LAK on r²SCAN geometries predicts that β-Ga2O3 (C2/m) with Mo on 4.17% of the Ga sites (1.6×10²¹ cm⁻³) (periodic array of neutral dopants, site beside 6 O, at the undoped r2SCAN lattice, no spin-orbit coupling) (remark: not checked against measurements) has a mean energy of the minority-spin Mo d level in the conduction band (above the valence band edge) of 5.81 eV, a bottom of the minority-spin Mo d level in the conduction band (above the valence band edge) of 5.47 eV, a top of the minority-spin Mo d level in the conduction band (above the valence band edge) of 6.11 eV, a fractional occupation of the conduction-band Mo d level in the minority spin channel of 0.0 % and a share on Mo of the minority-spin Mo d level in the conduction band of 71 %.